Calculated properties

When rhombohedral V₂Ti₂C₃ [No. 160] is calculated with r²SCAN, the DOS within ~0.2 eV of E_F is 0.432 states/eV per atom.